Q: What does HSE06 on r2SCAN geometries give for an O atom (bonded to 2 In and 1 Zn; to 3 In and 1 Zn without the defect; 3.89 Å from the defect) at an O vacancy (charge +2; the missing O was bonded to 2 In, 1 Ga and 1 Zn; nearest metals Ga at 2.0 Å, Zn at 2.0 Å, In at 2.2 Å, In at 2.7 Å and In at 2.8 Å) in InGaZnO₄ in a low-density amorphous state at 5.53 g/cm³ (remark: such values missed their lab check; a learned potential made the glass; the sign means little, as η is near 1)?
A: The quadrupole coupling C_Q of ¹⁷O is -3.68 MHz.